Simulation summary

VASP (PBEsol) predicts that GaP doped with magnesium to 5×10¹⁶ cm⁻³ and strained by +0.6% (remark: the next with an even envelope) has a splitting to the next level of 31.2 meV.